{"compound": "HfO2(001) (monoclinic, clean surface)", "system": "surface Hf atom (bonded to 6 O, and to Cl of the adsorbate; 1.1 Å below the adsorbate-free surface's top heavy atom) beside intact adsorbed TiCl4, coverage 0.95 per nm²", "method": "PBEsol ΔSCF on r2SCAN+rVV10 geometries", "remark": "its lab check passed, but had no case like this; the surface is metastable, as it has a lower form; its calibration, in a metal, may not carry over; at best metastable, as a reacted form is lower; less sure for a transition metal in a compound", "Hf 4f7/2 BE (vs. E_vac of the adsorbate-free surface, one-point calibration to experiment) [eV]": 22.16}